According to DFT (PBEsol), Pb substituting for In in Au2CuIn (I-4m2) (1 in 9) has a mean density of states in a window of roughly ±0.4 eV centred on E_F of 0.288 states/eV per atom.
According to r²SCAN+rVV10, As substituting for S in MoSTe (P-6m2) (1 in 8) has an a of 3.356 Å, a c-axis length of 13.21 Å, an average distance from the dopant site to its 3 nearest neighbors of 2.563 Å and an atomic volume change ΔΩ/Ω_0 of -0.323 %.
At the TASK level, a Pb2 S3 Sn1(001) slab (Immm, no. 71) (12.4 Å slab) shows an EA of 2.1 eV.
At the DFT (r2SCAN) level, the neutral Sb_i defect in Al4 As1 In3 Sb6 (R3m, no. 160) (42 atoms/cell) shows a calculated highest occupied to lowest unoccupied eigenvalue gap of 0.000 eV.
According to DFT (PBEsol), the neutral S_i defect in Pb1 S1 Se1 Sn1 (R3m, no. 160) (32 atoms/cell) has a greatest distance moved by any host atom of 1.037 Å.
According to PET-OMAD-S (machine-learned potential), La substituting for Ca in SrCaGaSi (Amm2) (1 in 7) has an energy of substitution of -0.3 eV.
At the DFT (r2SCAN) level, Gd substituting for In in zinc-blende InSb (F-43m) (1 in 16) shows a total spin magnetic moment of the cell of 7 μ_B and a max. atomic spin moment m_s of 6.851 μ_B.
At the WC level, the In_Sb defect in Ga3 Hf3 Sb3 Ti7 (P-62m, no. 189) (1 in every 6 substituted) shows a mean density of states in a window of roughly ±0.4 eV centred on E_F of 0.787 states/eV per atom.